When SnSiC2 [R3m] is calculated with DFT-PBE, the calculated maximum gap around the Fermi energy is 0.979 eV and the calculated E_LUMO − E_HOMO is 0.979 eV.